Computed values

When the Sn_In defect (12-fold site) in monoclinic ScPdIn2 [C2/m] (1 in 16) is calculated with r2SCAN meta-GGA, the density of states within about 0.4 eV of the Fermi level is 0.530 states/eV per atom.
We ran r2SCAN+rVV10 on a neutral Al vacancy in Sc3CoAl3Sn2 [P31m] (27-atom cell) and found that its density of states within about 0.4 eV of the Fermi level is 0.383 states/eV per atom.
We ran r2SCAN+rVV10 on the Rh_Co defect in tetragonal Sc2CoGa [P4/mmm] (1 in 8) and found that its density of states within about 0.4 eV of the Fermi level is 0.434 states/eV per atom, its spin polarisation near the Fermi level is 22.72 %, its net spin moment of the cell is 6.197 μB and its largest spin moment on one atom is 1.503 μB.
We ran r2SCAN+rVV10 on hexagonal ScCo6Ge6 [P6/mmm] and found that its density of states within about 0.4 eV of the Fermi level is 0.551 states/eV per atom.
We ran r2SCAN meta-GGA on Au substituting for Pd (site 3 of 4) in WPd9Zn2 [P4/mmm] (5.56% Au) and found that its density of states within about 0.4 eV of the Fermi level is 0.579 states/eV per atom.
When the Fe_Ni defect in cubic HoNi4Au [F-43m] (25% Fe) is calculated with DFT (PBEsol) (remark: doubtful), the density of states within about 0.4 eV of the Fermi level is 1.302 states/eV per atom, the spin polarisation near the Fermi level is -71.12 % and the net spin moment of the cell is 7.559 μB.
We ran r2SCAN meta-GGA on the Pt_Ir defect in tetragonal Ti2CrIr [P4/mmm] (1 in 8) (remark: doubtful: the cells may be in different spin or electronic states, so their differences needn't come from the stated change) and found that its density of states within about 0.4 eV of the Fermi level is 0.606 states/eV per atom and its net spin moment of the cell is 6.377 μB.
When cubic In3Te4 [P-43m] is calculated with DFT-LDA, the density of states within about 0.4 eV of the Fermi level is 0.447 states/eV per atom.